compound & space group & system & theory & result \\
\hline
diamond-cubic Ge & - & Si–vacancy pair & HSE06 hybrid DFT & E$_b$ (p-type limit, E$_F$ = E$_v$, energy released on pairing) -0.21 eV; E$_b$ (E$_F$ = E$_v$ + E$_g$/2, energy released on pairing) -0.26 eV; E$_b$ (n-type limit, E$_F$ = E$_c$, energy released on pairing) -0.27 eV; E$_b$ (neutral pair from neutral constituents, energy released on pairing) -0.21 eV \\
B11 TiAg & P4/nmm & (100) surface, ending in half a plane of TiAg over TiAg & r2SCAN meta-GGA & mean in-plane tensile surface stress 2.0 N/m \\